Simulation summary

Crystal & Symmetry & Case & Method & Remark & Energy of formation [eV] \\
\hline
PtVS$_4$ & C2/m, #12 & neutral S$_\text{Pt}$ center, relative to the pure elements, supercell of 36 atoms & r2SCAN+D3(BJ) & - & 2.06 \\
Rh$_5$NbSi & P4/mmm, #123 & neutral Si$_\text{Rh}$ center (11-fold site), relative to the pure elements, supercell of 28 atoms & hybrid DFT (HSE06) & doubtful: it includes the strain energy of another functional's geometry & -0.38 \\
Rb$_{3}$KAg$_{2}$P$_{2}$ & Pm & v$_{K}$ (q = 0) center, supercell size: 32 atoms, reference: pure elements & BEEF-vdW & doubtful: it includes the strain energy of another functional's geometry & 1.10 \\
Cr2RhN & P-6m2 & neutral N vacancy, 36-atom cell, from the pure elements & DFT-PBEsol & - & 2.99 \\
Ta$_4$Ti$_3$SiC$_4$ & P3m1, #156 & neutral Ta$_\text{Ti}$ center (site 3 of 3), relative to the pure elements, supercell of 48 atoms & DFT-PBEsol & - & 0.58 \\
GaCoRhNb & I-4m2, #119 & neutral V$_\text{Ga}$ center, relative to the pure elements, supercell of 32 atoms & DFT (r2SCAN) & - & 2.17 \\
Sc4IrNiCu2 & R-3m & neutral Cu vacancy, 32-atom cell, from the pure elements & DFT-PBEsol & - & 0.82 \\
Al$_2$GaIn$_4$As$_7$ & Cm, #8 & neutral V$_\text{As}$ center (site 1 of 7), relative to the pure elements, supercell of 42 atoms & hybrid DFT (HSE06) & doubtful: it includes the strain energy of another functional's geometry & 3.64 \\
Sr2CuP2O8 & C2/m & neutral P vacancy, 26-atom cell, from the pure elements & DFT-PBEsol & not the ground state; doubtful & 11.78 \\
InTlK$_2$O$_4$ & P2/m, #10 & neutral In$_\text{Tl}$ center, relative to the pure elements, supercell of 32 atoms & AM05 & doubtful: it includes the strain energy of another functional's geometry & -2.24 \\
Al$_2$GaInSb$_4$ & P-42m, #111 & neutral Sb$_\text{i}$ center, relative to the pure elements, supercell of 32 atoms & DFT-PBEsol & doubtful: the cell, or its vacuum, may be too small for this result & 0.95 \\
CuPd$_6$Nb & P4/mmm, #123 & neutral V$_\text{Nb}$ center, relative to the pure elements, supercell of 32 atoms & r2SCAN+rVV10 & - & 3.69 \\
Ga$_6$PAs$_3$Sb$_2$ & C222, #21 & neutral O$_\text{i}$ center, relative to the pure elements, supercell of 24 atoms & SCAN & doubtful: it includes the strain energy of another functional's geometry & -1.85 \\
CuAg$_3$ & P4/mmm, #123 & neutral V$_\text{Cu}$ center, 32-site supercell, μ_Cu at the Cu-rich limit & DFT-PBEsol & - & 0.70 \\
AuNi$_4$La$_2$Sb$_3$ & P-4m2, #115 & neutral Sb$_\text{i}$ center, relative to the pure elements, supercell of 30 atoms & vdW-DF-C09 & doubtful: it includes the strain energy of another functional's geometry & 2.36 \\
CrInScF$_6$ & C2, #5 & neutral V$_\text{F}$ center (site 3 of 3), relative to the pure elements, supercell of 27 atoms & hybrid DFT (HSE06) & - & 5.93 \\
Ge4Si3 & I-4m2 & neutral Si vacancy (site 3 of 3), 28-atom cell, Si-rich & PET-OMAD-S (machine-learned potential) & - & 2.54 \\
Ti3WRu4 & R-3m & neutral Ru-on-Ti antisite (site 2 of 2), 32-atom cell, from the pure elements & DFT (r2SCAN) & - & 1.84 \\
HgSnCs$_2$Br$_6$ & Fm-3m, #225 & neutral V$_\text{Cs}$ center, relative to the pure elements, supercell of 40 atoms & MS1 & doubtful: it includes the strain energy of another functional's geometry & 3.45 \\
AgAu$_4$Pt & Cmmm, #65 & neutral V$_\text{Pt}$ center, relative to the pure elements, supercell of 36 atoms & DFT (r2SCAN) & - & 0.51 \\
Ti2WMn3 & P4/mmm & neutral W-on-Mn antisite (8-fold site), 24-atom cell, from the pure elements & AM05 & doubtful: it includes the strain energy of another functional's geometry & 1.09 \\
MgC$_2$O$_4$ & P2$_1$/c, #14 & neutral V$_\text{O}$ center (2-fold site), relative to the pure elements, supercell of 28 atoms & DFT-PBEsol & - & 5.05 \\
In6GaAlN8 & Pm & neutral N interstitial, 32-atom cell, from the pure elements & vdW-DF2 & doubtful: it includes the strain energy of another functional's geometry & 3.25 \\
Pt$_{14}$HfMg & P4/mmm, #123 & neutral V$_\text{Pt}$ center (site 5 of 5), relative to the pure elements, supercell of 32 atoms & PET-OMAD-S (machine-learned potential) & - & 1.52 \\
Hf$_4$SiC$_2$ & P2$_1$/m, #11 & neutral V$_\text{Si}$ center, relative to the pure elements, supercell of 28 atoms & DFT-PBEsol & - & 2.86 \\
PtSeTe & P3m1, #156 & neutral V$_\text{Pt}$ center (site 3 of 5), relative to the pure elements, supercell of 45 atoms & HSE06+D3(BJ) & doubtful: it includes the strain energy of another functional's geometry & 2.96 \\
Ca3YHf2As6 & C2/m & neutral As vacancy (site 2 of 2), 36-atom cell, from the pure elements & DFT (r2SCAN) & - & 1.85 \\
ZrGe$_5$N$_8$ & I-4, #82 & neutral V$_\text{N}$ center (next to 3 Ge), relative to the pure elements, supercell of 28 atoms & PET-OMat-S (machine-learned potential) & - & 2.00 \\
Al$_2$Pt$_7$CaBa$_2$ & R-3m, #166 & neutral V$_\text{Al}$ center, relative to the pure elements, supercell of 48 atoms & DFT (r2SCAN) & doubtful & 2.62 \\
In5Ga3Te4Se4 & Cm & neutral Se vacancy (site 1 of 4), 48-atom cell, from the pure elements & DFT (LDA) & doubtful: it includes the strain energy of another functional's geometry & 2.33 \\
GdFeSi & P4/nmm & neutral Fe interstitial, 24-atom cell, from the pure elements & DFT (r2SCAN) & doubtful & 2.39 \\
Al$_2$PtCo$_2$IrTi$_2$ & P-4m2, #115 & neutral Co$_\text{Al}$ center, relative to the pure elements, supercell of 32 atoms & DFT-PBEsol & - & 1.94 \\